| compound | symmetry | case | theory | remark | result |
|---|---|---|---|---|---|
| CaRhAg | Imma | - | DFT-r2SCAN | - | energy of formation -0.31 eV per atom |
| rhombohedral SnLa2BaO6 | R3 | +3% uniaxial strain along [0001] | RS-DDH | - | calculated band gap 5.45 eV |
| monoclinic La3SrBa2N3O3 | Cm | - | r2SCAN+D3(BJ) | - | static permittivity 47.1 |
| monoclinic Tl3TeBr | C2/m | -1.5% biaxial strain in the (100) plane | DFT-HSE06 | - | calculated smallest direct gap 1.391 eV; energy relative to the unstrained cell 1.132 meV/atom; mean in-plane stress, positive in tension -0.328 GPa |
| cubic Pt6Y2B | Fm-3m | on the lattice of Y2Ni6B | DFT-HSE06 | - | calculated band gap 0.00 eV |
| orthorhombic Cd2STe | Pmn21 | at 1.5 GPa | DFT-PBEsol | without LO-TO splitting | top optical phonon 281 cm⁻¹ |
| rhombohedral Al2NP | R3m | -4.5% biaxial strain in the (0001) plane | rSCAN | - | volume 13.9 Å³ per atom |
| orthorhombic Sn2Cs2Cl5I | Amm2 | -1% biaxial strain in the (001) plane | DFT-r2SCAN | - | volume 37.1 Å³ per atom |
| Ta2Cu | I4/mmm | - | HSE12s | - | calculated band gap 0.00 eV |
| monoclinic CaMgRa2Se4 | P2/m | - | DFT-PBEsol | - | bulk modulus 45 GPa |
| rhombohedral Sc2Zn3O6 | R3m | - | DFT-PBEsol | - | elastic constant C13 93.62 GPa; elastic constant C33 236.7 GPa; elastic constant C44 43.60 GPa; Poisson's ratio (Hill average) 0.350; longitudinal speed of sound in a polycrystal 6.829 km/s; transverse speed of sound in a polycrystal 3.281 km/s |
| tetragonal RhNb2Si2 | P4/mbm | - | r2SCAN+D3(BJ)-ATM | - | energy of formation -0.76 eV per atom |